First-principles data

Task: estimate the r2SCAN+rVV10 result for NaSCN (Pnma).
Answer: bulk modulus K 19 GPa